Calculated properties

We ran r2SCAN on r2SCAN+rVV10 geometries on a surface Si atom (bonded to 3 N, and to N of the adsorbate; 0.2 Å below the adsorbate-free surface's top heavy atom; Si-N 1.62 to 1.81 Å, Si-adsorbate N 1.87 Å) beside intact adsorbed Ta(NMe2)5 on bare (0001) face of beta-Si3N4 (surface concentration Γ = 0.67 nm⁻²) (remark: the surface is metastable, as it has a lower form; at best metastable, as a reacted form is lower) and found that its ground-state QTAIM charge of Si is 3.04 e and its QTAIM charge of Si in the presence of the core hole, including the hole's charge is 2.91 e. When a Si atom (bonded to H and 3 Cl, and to O of the surface) of intact adsorbed SiHCl3 on ZrO2(-111) (monoclinic, clean surface) (surface concentration Γ = 0.75 nm⁻²) is calculated with r2SCAN on r2SCAN+rVV10 geometries (remark: at best metastable, as a reacted form is lower), the ground-state QTAIM charge of Si is 2.91 e, the QTAIM charge of Si in the presence of the core hole, including the hole's charge is 2.31 e and the number of electrons gained by the adsorbate on core-hole formation from Bader analysis, which overestimates the charge transfer is 0.36.